Simulation summary

With r2SCAN ΔSCF, we obtain for a Zn atom (neighbours O at 1.96, 2.08 and 2.12 Å; H at 1.62 Å; nearest metal Zn at 2.88 Å; 1.62 Å from the defect) at an O vacancy holding one H (charge -1; as H on metal; the missing O was bonded to 1 In, 1 Ga and 1 Zn; nearest metals Ga at 1.4 Å, In at 1.7 Å, Zn at 2.2 Å, Zn at 3.3 Å and In at 3.5 Å) in InGaZnO4 with an amorphous structure (remark: not checked against measurements; a learned potential made the glass; metals trap two of the electrons, and in HSE06 such forms are almost never as stable as charge +1; without the cell's charged background, about 0.2 eV higher per unit of positive charge) a zinc 2p core-level binding energy minus its mean value in the film without defects of 0.04 eV.